thermal ALD of W on W(110) using WCl6 and NH3, doses: 10 Pa for 2 s then 100 Pa for 10 s, with 5 s purges; a mean-field microkinetic model on optB88-vdW//rev-vdW-DF2 (worse than guessing on published processes) (remark: this model missed its lab check; saturation is unsure, as dense layers rebuild the surface; no growth of W, with solid WCl3 favoured; that may be false, as this functional puts deposition too far uphill); net W growth per cycle at 200 °C 0.00 atoms/nm²